We ran ωB97M-V//ωB97X-D3(BJ) on the gas-phase protolysis RuO(OH)F3 + H2O → RuO(OH)2F2 + HF and found that its Eckart tunneling factor at the highest transition state (100 °C) is 1.3, its Eckart tunneling factor at the highest transition state (200 °C) is 1.2, its Eckart tunneling factor at the highest transition state (300 °C) is 1.1 and its Eckart tunneling factor at the highest transition state (400 °C) is 1.1.
When gas-phase ligand exchange between MoBr4 and SiH(CH3)3 to form MoHBr3 and SiBr(CH3)3 is calculated with ωB97M-V//ωB97X-D3(BJ), the Eckart tunneling factor at the highest transition state (100 °C) is 1, the Eckart tunneling factor at the highest transition state (200 °C) is 1, the Eckart tunneling factor at the highest transition state (300 °C) is 1 and the Eckart tunneling factor at the highest transition state (400 °C) is 1.
We ran ωB97M-V//ωB97X-D3(BJ) on the gas-phase protolysis ReF6 + H2O2 → Re(OOH)F5 + HF and found that its Eckart tunneling factor at the highest transition state (100 °C) is 1, its Eckart tunneling factor at the highest transition state (200 °C) is 1, its Eckart tunneling factor at the highest transition state (300 °C) is 1 and its Eckart tunneling factor at the highest transition state (400 °C) is 1.
We ran ωB97M-V//ωB97X-D3(BJ) on the gas-phase protolysis Ir(EtCp)(CO)2 + CH3OH → Ir(CH3O)(CO)2 + EtCpH (EtCpH: 1-ethylcyclopentadiene) and found that its Eckart tunneling factor at the highest transition state (100 °C) is 1, its Eckart tunneling factor at the highest transition state (200 °C) is 1, its Eckart tunneling factor at the highest transition state (300 °C) is 1 and its Eckart tunneling factor at the highest transition state (400 °C) is 1.
We ran ωB97M-V//ωB97X-D3(BJ) on gas-phase ligand exchange between SiH(CH3)3 and SiH4 to form SiH2(CH3)2 and SiH3CH3 and found that its Eckart tunneling factor at the highest transition state (100 °C) is 1.2, its Eckart tunneling factor at the highest transition state (200 °C) is 1.1, its Eckart tunneling factor at the highest transition state (300 °C) is 1.1 and its Eckart tunneling factor at the highest transition state (400 °C) is 1.
When the gas-phase addition MoO2Br2 + HF → MoO(OH)Br2F is calculated with ωB97M-V//ωB97X-D3(BJ), the Eckart tunneling factor at the highest transition state (100 °C) is 1.7, the Eckart tunneling factor at the highest transition state (200 °C) is 1.4, the Eckart tunneling factor at the highest transition state (300 °C) is 1.3 and the Eckart tunneling factor at the highest transition state (400 °C) is 1.2.
When the bimolecular oxidative-addition reaction between Pt(CH3)2(CO)2(g) and CH4(g) producing PtH(CH3)3(CO)2(g) is calculated with ωB97M-V//ωB97X-D3(BJ), the Eckart tunneling factor at the highest transition state (100 °C) is 2, the Eckart tunneling factor at the highest transition state (200 °C) is 1.5, the Eckart tunneling factor at the highest transition state (300 °C) is 1.3 and the Eckart tunneling factor at the highest transition state (400 °C) is 1.2.
When the reaction of WCl6 with H2O2 to form W(OOH)Cl5 and HCl in the gas phase is calculated with ωB97M-V//ωB97X-D3(BJ) (ωB97X-V for some structures), the Eckart tunneling factor at the highest transition state (100 °C) is 1.4, the Eckart tunneling factor at the highest transition state (200 °C) is 1.2, the Eckart tunneling factor at the highest transition state (300 °C) is 1.1 and the Eckart tunneling factor at the highest transition state (400 °C) is 1.1.
When the bimolecular oxidative-addition reaction between Mo(C6H6)(CO)2(g) and H2O(g) producing MoH(C6H6)(OH)(CO)2(g) is calculated with ωB97M-V//ωB97X-D3(BJ), the Eckart tunneling factor at the highest transition state (100 °C) is 2.7, the Eckart tunneling factor at the highest transition state (200 °C) is 1.8, the Eckart tunneling factor at the highest transition state (300 °C) is 1.5 and the Eckart tunneling factor at the highest transition state (400 °C) is 1.3.
We ran ωB97M-V//ωB97X-D3(BJ) on the gas-phase protolysis PtF6 + CH3C(O)OH → Pt(CH3C(O)O)F5 + HF and found that its Eckart tunneling factor at the highest transition state (100 °C) is 1, its Eckart tunneling factor at the highest transition state (200 °C) is 1, its Eckart tunneling factor at the highest transition state (300 °C) is 1 and its Eckart tunneling factor at the highest transition state (400 °C) is 1.
We ran ωB97M-V//ωB97X-D3(BJ) on the gas-phase ligand exchange Sc(acac)3 + BH3 → ScH(acac)2 + BH2OC(CH3)(CHC(CH3)(O)) (acac: acetylacetonate) and found that its Eckart tunneling factor at the highest transition state (100 °C) is 1.2, its Eckart tunneling factor at the highest transition state (200 °C) is 1.1, its Eckart tunneling factor at the highest transition state (300 °C) is 1.1 and its Eckart tunneling factor at the highest transition state (400 °C) is 1.1.
We ran ωB97M-V//ωB97X-D3(BJ) on the ligand redistribution between SiH2F2 and SiH4 in the gas phase, giving 2 SiH3F and found that its Eckart tunneling factor at the highest transition state (100 °C) is 1, its Eckart tunneling factor at the highest transition state (200 °C) is 1, its Eckart tunneling factor at the highest transition state (300 °C) is 1 and its Eckart tunneling factor at the highest transition state (400 °C) is 1.